Calculated properties

compound, symmetry, system, experiment, theory, remark, formation energy [eV/atom]
ordered PbS0.75Te0.25, C2/m, -, -, MACE-MPA-0 (machine-learned potential), -, -0.49
TlInBi2F8, Cm, -, -, PBE, -, -2.19
Sn5Si3, P-43m, -, -, PET-OMat-S (machine-learned potential), -, 0.15
ordered Hf0.75Zr0.25O2, I-42m, -, -, MACE-MPA-0 (machine-learned potential), -, -3.64
chromium tribromide, -, 2D sheet, -, PBEsol, -, -0.93
ordered GaTe0.375Se0.375S0.25, Pm, -, -, PET-OMAD-S+D3(BJ) (machine-learned potential), -, -0.44
CoNiB, Fmmm, -, -, SevenNet-l3i5 (machine-learned potential), -, -0.26
SnGeSi4O12, C2, -, -, WC, doubtful: it includes the strain energy of another functional's geometry, -2.36
Si3GeSn2, Imm2, -, -, MACE-MPA-0 (machine-learned potential), -, 0.12
SnPb4SeTe4, Imm2, -, -, PBE, -, -0.40
NbSi3C4, R3m, -, -, r2SCAN+rVV10, doubtful: it includes the strain energy of another functional's geometry, -0.14
ordered PdTe0.25Se1.75, P3m1, -, -, PBEsol, -, -0.34
Ni5Pt3Ge2Si2, P3m1, -, -, MACE-MPA-0 (machine-learned potential), -, -0.39
ordered Hg0.5Zn0.5Se0.25S0.25Te0.5, Pm, -, -, PET-MAD-S 1.6 (machine-learned potential), -, -0.43
c-boron phosphide, -, -, "formation enthalpy = -27.6 kcal/mol, or -0.598 eV/atom (cubic, 298 K)", PBE, -, -0.42
FeZr3Sc3Te2, Amm2, -, -, r2SCAN, doubtful: it includes the strain energy of another functional's geometry, -0.59
Al4CuAu, Cmme, -, -, PET-MAD-S 1.6 (machine-learned potential), -, -0.15
CuAgCs2O2, C2/m, -, -, revPBE, doubtful: it includes the strain energy of another functional's geometry, -0.91
Sc2Lu3N5, R-3m, -, -, PET-MAD-S 1.6 (machine-learned potential), -, -2.16
Ga2GeSiO7, Cm, -, -, rSCAN, doubtful: it includes the strain energy of another functional's geometry, -2.26
ordered CsHgSbSe1.5S1.5, Cm, -, -, LDA, -, -0.57
ordered InSbS1.5Te1.5, Cm, "2D sheet, layer number N = 1", -, PET-OMat-S+D3(BJ) (machine-learned potential), -, -0.30
PbMgO2, P4mm, "2D sheet, layer number N = 1", -, LDA, doubtful: it includes the strain energy of another functional's geometry, -1.90
ordered ZnS0.5Se0.5, R3m, -, -, PBEsol, -, -0.74
InAlSc4N6, Cm, -, -, PBEsol, -, -1.52
wolframite-type magnesium tungstate, -, -, formation enthalpy = -345.2 kcal/mol (298 K), PBEsol, doubtful: it includes the strain energy of another functional's geometry, -2.48
In3GaSe4, -, sheet, -, PET-OMat-S+D3(BJ) (machine-learned potential), -, -0.43
Co5Ir, Cmmm, -, -, PBEsol, -, 0.05
Ga8TeSe3S4, -, sheet, -, LDA, doubtful: it includes the strain energy of another functional's geometry, -0.55
Pb2Ba3Ge7, C2/m, -, -, PET-OMAD-S (machine-learned potential), -, -0.29
calcium carbide-I, -, -, "formation enthalpy = -62.7 kJ/mol, or -0.217 eV/atom (298 K)", PBEsol, -, 0.07
Ni2Co2Fe, I4/mmm, -, -, PET-OMat-S (machine-learned potential), -, 0.01